r²SCAN+rVV10 gives ordered Ba0.5Ca0.5F3 [#10] a mass per unit volume of 4.36 g/cm3, an energy relative to the most stable decomposition products of 109 meV atom⁻¹ and a cohesive energy Ec of 4.33 eV per atom.

r2SCAN meta-GGA predicts that Bi2In8Pt [#123] has a mass per unit volume of 8.61 g/cm3, an energy relative to the most stable decomposition products of 91 meV atom⁻¹, a cohesive energy Ec of 2.78 eV per atom and an electronic DOS g(EF) of 0.45 per eV per atom.

r²SCAN+rVV10 predicts that Sn2TeSe [Pmn21] has a mass per unit volume of 6.17 g/cm3, an energy relative to the most stable decomposition products of 19 meV atom⁻¹ and a cohesive energy Ec of 3.37 eV per atom.

r2SCAN meta-GGA gives CsYO2 [R-3m] a mass per unit volume of 5.69 g/cm3, an energy relative to the most stable decomposition products of -36 meV atom⁻¹ and a cohesive energy Ec of 5.51 eV per atom.

r²SCAN+rVV10 predicts that GaLa3 [#121] has a mass per unit volume of 6.41 g/cm3 and a cohesive energy Ec of 4.25 eV per atom.

r2SCAN meta-GGA predicts that UO2(SO4) [P4122] has a mass per unit volume of 4.00 g/cm3, an energy relative to the most stable decomposition products of 45 meV atom⁻¹ and a cohesive energy Ec of 5.51 eV per atom. Experimentally, UO2(SO4) (phase not stated) has a density of 5.24 g/cm³.

r2SCAN meta-GGA gives oxovanadium(V) phosphate [#62] a mass per unit volume of 2.79 g/cm3, an energy relative to the most stable decomposition products of 18 meV atom⁻¹ and a cohesive energy Ec of 5.59 eV per atom.

r²SCAN+D4 gives Lu2Se2ClF [Cmcm] a mass per unit volume of 6.48 g/cm3 and an energy relative to the most stable decomposition products of 19 meV atom⁻¹.

r²SCAN+rVV10 gives K3B2H8Cl [#164] a mass per unit volume of 1.51 g/cm3, an energy relative to the most stable decomposition products of 4 meV atom⁻¹ and a cohesive energy Ec of 3.24 eV per atom.

r2SCAN meta-GGA predicts that MnLiCsS2 [#119] has a mass per unit volume of 3.58 g/cm3, an energy relative to the most stable decomposition products of -32 meV atom⁻¹ and a cohesive energy Ec of 3.70 eV per atom.

r2SCAN meta-GGA gives Li2RhPb [F-43m] a mass per unit volume of 8.33 g/cm3, an energy relative to the most stable decomposition products of -8 meV atom⁻¹, a cohesive energy Ec of 3.19 eV per atom and an electronic DOS g(EF) of 0.46 per eV per atom.

optB86b-vdW gives ZnNaP [#129] a mass per unit volume of 3.55 g/cm3 and an energy relative to the most stable decomposition products of 12 meV atom⁻¹.

r2SCAN meta-GGA gives PbAgLu [#216] a mass per unit volume of 10.77 g/cm3, a cohesive energy Ec of 3.71 eV per atom and an electronic DOS g(EF) of 0.131 per eV per atom.

r2SCAN meta-GGA predicts that Hf2Rb5Cl13 [#12] has a mass per unit volume of 3.17 g/cm3, an energy relative to the most stable decomposition products of 28 meV atom⁻¹ and a cohesive energy Ec of 3.93 eV per atom.

r2SCAN meta-GGA gives Ir3Li [#194] a mass per unit volume of 17.97 g/cm3, a cohesive energy Ec of 5.71 eV per atom and an electronic DOS g(EF) of 0.896 per eV per atom.

r2SCAN meta-GGA gives diantimony trisulfide [#43] a mass per unit volume of 3.75 g/cm3, an energy relative to the most stable decomposition products of 24 meV atom⁻¹ and a cohesive energy Ec of 3.07 eV per atom. Measurements on Sb2S3 (Pnma) find a cohesive energy of 3.12 eV per atom (heats of formation). Measurements on Sb2S3 (stibnite, Pnma) find a density of 4.63 g/cm³ (calculated from X-ray cell).